Calculated properties

[r2SCAN+D3(BJ)] C₅H₈Te₃ in C2/c: reciprocal of the direction-averaged inverse hole effective mass = 1.276 m_0
[LDA] H₂O₆P₂Zr in P3̄m1, +1.6% isotropic strain within the (0001) plane: reciprocal of the direction-averaged inverse hole effective mass = 1.908 m_0